Computed values

atomic oxygen on the Cu(111) surface following a 30 L O2 exposure at 400 K / kinetic Monte Carlo on the mean of r2SCAN and BEEF-vdW (remark: a bulk oxide is more stable; a saddle wasn't confirmed) / O_ads coverage: 0.22 ML
oxygen on a monolayer of Pt on Ag(111) at +2% strain / the mean of r2SCAN and BEEF-vdW / Ead of O at 1/4 ML coverage: -1.79 eV / perpendicular O vibrational frequency at 1/4 ML: 329 1/cm / energy of surface–subsurface layer interchange in the presence of chemisorbed O: 0.35 eV atom⁻¹
B in a void of the film (site 2, with 1 Ti as neighbours) at a contact of amorphous Ti0.33(Si,Ge)0.67 on Si0.5Ge0.5, sample 4 / r2SCAN (unrelaxed, k points: 4) / segregation energy with respect to a bulk site: -0.21 eV / ΔSBH for electrons: -0.001 eV
sample 3 of the junction between amorphous Hf0.50Si0.50 and the underlying Si with one P atom in an interstice of the film (site 2, coordination shell of 3 Hf and 5 Si) / HSE06 + spin-orbit coupling (remark: the film changed) / segregation energy with respect to a bulk site: -0.02 eV / ΔSBH for electrons: -0.087 eV